DFT results

HSE06 (relaxed in HSE06) run on substitutional hydrogen on an oxygen site, H_O, in amorphous indium hafnium zinc oxide (In:Hf:Zn = 3:1:2), site-averaged (remark: a learned potential made the glass; not checked against measurements; the RPA puts such levels lower in energy; some of its traps are shallow in r2SCAN, and may ionise in a larger cell; at some sites another trap is over 1 eV lower) finished: (−1/+1) transition level below the conduction band = -0.39 eV, EC − ε(+1/-1) after any downhill hop in each charge state = -0.52 eV
LAK on r2SCAN geometries run on amorphous ternary oxide containing gallium and zinc in a mole ratio of 5 to 1, Ga atom (bonded to 4 O; 2.85 Å from the defect) at interstitial H (charge -1; as H on metal; nearest metals Ga at 1.5 Å, Ga at 2.5 Å, Ga at 2.8 Å, Ga at 2.9 Å and Ga at 2.9 Å) (remark: such values missed their lab check; a learned potential made the glass; usually not the lowest form at this charge; includes a lasting rearrangement of the glass) finished: C_Q (e²qQ/h) of ⁷¹Ga = -21.8 MHz
LDA run on polar orthorhombic (Pca21) ZrO₂ with N on 3.12% of the anion sites and Cl on 3.12% of the anion sites, tetragonal-phase-mediated homogeneous ferroelectric switching, Zr₃₂O₆₀N₂Cl₂ supercell, zero external stress (remark: the same calculation in r2SCAN+rVV10 missed its lab check; real films switch at far lower fields) finished: theoretical intrinsic coercivity from the steepest slope of the polarization-reversal path, forward = 11.0 MV/cm, intrinsic coercive field from the maximum slope of the switching path, backward = 10.0 MV/cm
ωB97X-D3(BJ) run on transition state of the gas-phase reaction Hf(CH3O)(MeCp)2(CH3) + cyclo[NHSiH2NHSiH2] → Hf(NHSiH2NHSiH2(cyclo[C(CH3)CHCHCHCH]))(CH3O)(MeCp)(CH3), singlet path; second reactant: a molecular model of a silazane ring of two Si; surface modeled: silicon nitride (remark: another of the model's groups binds in the highest saddle, which may lie too low) finished: absolute frequency of the imaginary mode = 82 cm⁻¹, Hf···Si separation in the additional bonding contact between the reactants = 2.98 Å, Hf-Si MBO (additional reactant–reactant bond) = 0.20, Hf···H separation in the additional bonding contact between the reactants = 2.20 Å, Hf-H MBO (additional reactant–reactant bond) = 0.21, C···Si separation in the additional bonding contact between the reactants = 2.57 Å
RPBE//rev-vdW-DF2 run on the reaction Ru(cymene)(tmm)* + O* → Ru(cyclo[C(CH(CH3)2)CHCHC(CH2)CHCH])(tmm)* + OH* on Ru(0001) precovered with 7.5 O per nm², 1.59 nm² cell, cymene: p-cymene, tmm: trimethylenemethane (remark: the clean surface's cell may differ in width) finished: TS energy shift, covered minus clean surface, gas-referenced = 0.19 eV
r2SCAN run on amorphous Ga-Zn oxide (Ga:Zn = 1:2), Zn atom (bonded to 4 O; 2.42 Å from the defect) at an O vacancy holding two H (charge +2; as one H on metal and a hydroxyl; the missing O was bonded to 1 Ga and 3 Zn; nearest metals Zn at 1.7 Å, Zn at 2.0 Å, Zn at 2.9 Å, Ga at 3.0 Å and Zn at 3.1 Å) (remark: not checked against measurements; a learned potential made the glass; includes a lasting rearrangement of the glass; without the cell's charged background, about 0.2 eV higher per unit of positive charge; with the core hole its sign may differ) finished: initial-state chemical shift of the Zn 1s binding energy from its mean in the defect-free film = 0.01 eV, initial-state Zn 1s core-level binding energy shift relative to the same atom in the defect-free structure = 0.37 eV
TASK run on O_i near the SiO₂/Al₀.₂₅Ga₀.₇₅N interfaces (polar faces of Al₀.₂₅Ga₀.₇₅N), 0.4 Å into the amorphous SiO2 from interface 2, the N face, (000-1), of Al0.25Ga0.75N against SiO2, bonded to 1 N + 1 Si at charge +1, bonded to 1 Al + 1 Ga + 1 Si at charge -2 (remark: one site in one model; includes a wider rearrangement of the stack; the same calculation in HSE06 missed its lab check) finished: U_eff = E(q+1) + E(q−1) − 2E(q) at q = 0 = 1.56 eV
ωB97M-V//ωB97X-D3(BJ) run on gas-phase ligand exchange Al(C₂H₅)₂(CH₃) + Al(CH₃)₃ → 2 Al(C₂H₅)(CH₃)₂ (remark: not checked against measurements) finished: ΔH_rxn at 298 K = -0.4 kJ mol⁻¹, Gibbs free energy of reaction at 100 °C and 1 bar = -5.7 kJ mol⁻¹, Gibbs free energy of reaction at 200 °C and 1 bar = -7.3 kJ mol⁻¹, Gibbs free energy of reaction at 300 °C and 1 bar = -8.8 kJ mol⁻¹, Gibbs free energy of reaction at 400 °C and 1 bar = -10.4 kJ mol⁻¹
LDA run on zinc blende Al0.75Sc0.25N with Zn on 4.17% of the cation sites and Hf on 4.17% of the cation sites, stress-free, one quasi-random Al32Sc12Hf2Zn2N48 cell (remark: not checked against measurements) finished: lattice constant a = 4.487 Å
ωB97X-D3(BJ) run on the gas-phase oxidative addition PtCl2(CO) + HF → PtHCl2F(CO) (remark: a species has a lower, rearranged form) finished: fluorine–hydrogen distance across the broken bond in the product = 2.57 Å, product Mayer bond order for the broken fluorine–hydrogen bond = 0.03, d(Pt–F) of the new bond in the product = 1.90 Å, product Mayer bond order for the newly created Pt–F bond = 0.71, d(Pt–H) of the new bond in the product = 1.50 Å, product Mayer bond order for the newly created Pt–H bond = 0.91
r2SCAN + T-matrix and Boltzmann transport run on monoclinic hafnia, Co on the Hf site, q = -2, 3 unpaired e⁻, directional avg., excl. free-carrier scattering (remark: this method missed its lab check on dopants that give free carriers; the defect's scattering is probably a little low; leaves out scattering by the defect's spin or reorientation; the host's anharmonic force constants fit less well than usual) finished: lattice contribution to the thermal conductivity at 300 K with 1 × 10¹⁷ defects per cm³ = 13.0 W/m·K, κ_lat(300 K) at a defect concentration of 1×10¹⁸ cm⁻³ = 13.0 W/m·K, κ_lat(300 K) at a defect concentration of 1×10¹⁹ cm⁻³ = 12.8 W/m·K, lattice thermal conductivity at 300 K for a defect concentration of 1 × 10²⁰ cm⁻³ = 11.2 W/m·K, lattice thermal conductivity κL (300 K, 1e21 defects/cm³) = 6.43 W/m·K
harmonic transition-state theory on rev-vdW-DF2 run on reaction Mo(CH2CHCH2)Cp(CO)2* → Mo(CH2CHCH2)Cp(CO)* + CO* on Mo(110) precovered with 11.4 O per nm², lateral cell area: 1.75 nm² (remark: this method missed its lab check on clean surfaces' barriers; the layer has a lower arrangement that the search missed; the layer rearranges into a higher form than its reference, and a lower one may exist; only an estimate, as no saddle converged; may be too fast, as any rise to the separated fragments isn't counted) finished: log10(sr) at 300 °C, with sr the reactive sticking coefficient without blocking by the layer = -5.2